DFT results

According to DD-PBE0 on HSE06 geometries, Al on Zr's site next to Sc on Zr's site in monoclinic ZrO2 (P21/c) (charge -1, spin 1/2, about C1 symmetry, nucleus: Zr with 7 O at 2.05 to 2.31 Å, 2.31 Å from the atom with the most spin) (remark: this charge is never the stable one) has a quadrupole interaction constant eQV_zz/h for zirconium-91 of -41.2 MHz and a spin density integrated over the atom's Voronoi cell of -0.011 electrons.